Compound & Space group & System & Functional & Remark & Result \\
\hline
Ag5Al4 & Immm & +2.4% biaxial strain in the (010) plane, other dimensions held & r²SCAN & - & theoretical band gap E$_{g}$ 0.00 eV \\
monoclinic In$_{2}$AlP$_{3}$ & C2/m & - & PET-OMAD-S (machine-learned potential) & - & volume 19.2 A^3/atom \\
PdGa & Pnma & - & PBEsol & - & theoretical band gap E$_{g}$ 0.00 eV \\
Sr2Cu2MgO2Se2 & I4/mmm & at 4 GPa & HSE06 & - & electron effective mass m* 0.23 m_0 \\
trigonal GeC & P3m1 & at 4 GPa & GFN1-xTB (tight binding) & - & theoretical smallest direct gap 3.304 eV \\
orthorhombic Ca$_{3}$CdO$_{4}$ & Pmmm & - & MVS & doubtful & hole effective mass (harmonic mean over directions) 1.120 m_0 \\
CsRbK2Ca4As4 & I4mm & - & HSE06 & - & theoretical band gap E$_{g}$ 1.93 eV \\
rhombohedral CrNiF$_{6}$ & R-3 & (0001)-plane biaxial strain: -2% & HSE06 & - & volume 11.9 A^3/atom \\